Computed values

A neutral Sc monovacancy (site 2 of 2) in trigonal ScAl2N3 (P3m1) (48-atom simulation cell) was studied in GGA-PBEsol (remark: doubtful), where its net spin moment of the cell equals 3 μB. Within GGA-PBEsol, a neutral Se monovacancy in a sheet of ScSeCl (36-atom simulation cell) (remark: doubtful: the moment doesn't fit the electron count, so bands are partly filled on this k-mesh) is found to have a net spin moment of the cell of 0.513 μB and a largest spin moment on one atom of 0.051 μB. A neutral Ag monovacancy in monoclinic MgAgCl3 (P2_1/m) (40-atom simulation cell) was studied in TASK (remark: doubtful), where its net spin moment of the cell equals 0.999 μB. A neutral Y vacancy in Y2Sc4InN7 (R-3m) (42-atom cell) was studied in r²SCAN (remark: doubtful: the moment doesn't fit the electron count, so bands are partly filled on this k-mesh), where its net spin moment of the cell equals 1.875 μB and its largest spin moment on one atom equals 0.457 μB. Within r²SCAN+rVV10, Fe replacing Ga in chalcopyrite AgGaS2 (1 out of 8) is found to have a net spin moment of the cell of 5 μB and a largest spin moment on one atom of 3.670 μB. Within GGA-PBEsol, Cu replacing Hf in scheelite HfGeO4 (1 out of 8) is found to have a net spin moment of the cell of 2.963 μB and a largest spin moment on one atom of 0.894 μB. A neutral Po interstitial in trigonal RbIrPoO6 (P312) (27-atom simulation cell) was studied in GGA-PBEsol, where its net spin moment of the cell equals 2 μB and its largest spin moment on one atom equals 0.316 μB. Within r²SCAN, a neutral In vacancy in InAl3P3As (R3m) (32-atom cell) (remark: doubtful: the moment doesn't fit the electron count, so bands are partly filled on this k-mesh) is found to have a net spin moment of the cell of 0.778 μB and a largest spin moment on one atom of 0.443 μB. Mn substituting for Te in InSiTe3 (P-31m) (1 in 18) was studied in TASK, where its net spin moment of the cell equals 3.017 μB and its largest spin moment on one atom equals 4.104 μB. Cr substituting for Cu in MgCu2SiS4 (Pmn21) (1 in 8) was studied in GGA-PBEsol, where its net spin moment of the cell equals 5 μB and its largest spin moment on one atom equals 3.646 μB. Within r²SCAN, H replacing O (4-fold site) in monoclinic GdNbO4 (C2/c) (3.12% H-doped) is found to have a net spin moment of the cell of 55 μB and a largest spin moment on one atom of 6.933 μB. Within PBEsol+SOC, Ag substituting for Mg (site 2 of 6) in Mg3ZnO4 (R3m) (16.7% Ag) is found to have a net spin moment of the cell of 0.999 μB, a largest spin moment on one atom of 0.372 μB and a largest orbital moment on one atom, in size of 0.030 μB. A neutral Y vacancy (site 1 of 2) in Y2Sc3AlN6 (C2) (48-atom cell) was studied in mBEEF (remark: doubtful: the moment doesn't fit the electron count, so bands are partly filled on this k-mesh), where its net spin moment of the cell equals 1.63 μB and its largest spin moment on one atom equals 0.426 μB. A neutral Si monovacancy in rhombohedral YMn2Si (R3m) (32-atom simulation cell) was studied in GGA-PBEsol (remark: doubtful), where its net spin moment of the cell equals 0.335 μB and its largest spin moment on one atom equals 0.688 μB. Ge replacing P (site 3 of 10) in triclinic BaSi7P10 (P1) (1 out of 20) was studied in GGA-PBEsol (remark: doubtful: the moment doesn't fit the electron count, so bands are partly filled on this k-mesh), where its net spin moment of the cell equals 0.665 μB and its largest spin moment on one atom equals 0.134 μB. Within GGA-PBEsol, Ru substituting for Bi in tetragonal zircon BiVO4 (I41/amd) (1 in 6) is found to have a net spin moment of the cell of 5 μB and a largest spin moment on one atom of 3.479 μB. Within r²SCAN+rVV10, P replacing Ni in tetragonal NiTa2O6 (P4_2/mnm) (1 out of 4) is found to have a net spin moment of the cell of 5 μB and a largest spin moment on one atom of 1.552 μB. H replacing O (4-fold site) in fergusonite YNbO4 (C2/c) (1 out of 16) was studied in r²SCAN, where its net spin moment of the cell equals 1 μB and its largest spin moment on one atom equals 0.624 μB. Within GGA-PBEsol, a neutral Cd vacancy (site 6 of 7) in Cd7ZnSe5Te3 (P3m1) (48-atom cell) (remark: doubtful) is found to have a net spin moment of the cell of 0.163 μB and a largest spin moment on one atom of 0.031 μB. Within r²SCAN+rVV10, a neutral Mn interstitial in monoclinic Na2MnSiO4 (Pc) (32-atom simulation cell) is found to have a net spin moment of the cell of 23.07 μB and a largest spin moment on one atom of 4.153 μB. Ni replacing Li in tetragonal Li2CuAsS4 (I-42m) (1 out of 8) was studied in GGA-PBEsol, where its net spin moment of the cell equals 1 μB and its largest spin moment on one atom equals 0.539 μB. Within r²SCAN+rVV10, Na replacing Mo (site 2 of 2) in alpha-NiMoO4 (C2/m) (1 out of 4) is found to have a net spin moment of the cell of 7 μB and a largest spin moment on one atom of 1.651 μB. A neutral Cs monovacancy (14-fold site) in tetragonal Cs2Sr2AsSb (P4mm) (24-atom simulation cell) was studied in HISS, where its net spin moment of the cell equals 1 μB and its largest spin moment on one atom equals 0.174 μB. Within r²SCAN+D3(BJ)-ATM, a neutral Al monovacancy (site 1 of 2) in rhombohedral Y3AlO6 (R-3) (40-atom simulation cell) is found to have a net spin moment of the cell of 3 μB and a largest spin moment on one atom of 0.336 μB. A neutral Cr interstitial in breathing pyrochlore CuGaCr4S8 (28-atom simulation cell) was studied in BEEF-vdW (remark: not the ground state; doubtful: the moment doesn't fit the electron count, so bands are partly filled on this k-mesh), where its net spin moment of the cell equals 28.23 μB and its largest spin moment on one atom equals 3.514 μB. A neutral Li interstitial defect in trigonal CsFeMo2O8 (P-3) (36-atom simulation cell) was studied in r²SCAN+rVV10 (remark: not the ground state), where its net spin moment of the cell equals 14 μB and its largest spin moment on one atom equals 3.974 μB. Within GGA-PBEsol, Ti replacing vanadium in triclinic BaV2P4O14 (P-1) (1 out of 4) is found to have a net spin moment of the cell of 7 μB and a largest spin moment on one atom of 1.765 μB. Bi replacing Ti in rhombohedral TiSe2O6 (R3) (1 out of 4) was studied in mTASK, where its net spin moment of the cell equals 1 μB and its largest spin moment on one atom equals 0.131 μB. Within r²SCAN, Co replacing Al in chalcopyrite CuAlS2 (1 out of 8) is found to have a net spin moment of the cell of 2 μB and a largest spin moment on one atom of 2.183 μB. Cr substituting for Mn in LiMnO4 (Cmcm) (16.7% Cr) was studied in GGA-PBEsol, where its net spin moment of the cell equals 0.998 μB and its largest spin moment on one atom equals 0.306 μB. Within GGA-PBEsol, a neutral Ge monovacancy (next to 1 Si and 3 Sn) in trigonal Si2GeSn (P3m1) (36-atom simulation cell) (remark: doubtful) is found to have a net spin moment of the cell of 0.364 μB and a largest spin moment on one atom of 0.030 μB. A neutral H interstitial defect in trigonal CaInGaF6 (P312) (27-atom simulation cell) was studied in GGA-PBEsol, where its net spin moment of the cell equals 1 μB and its largest spin moment on one atom equals 0.144 μB.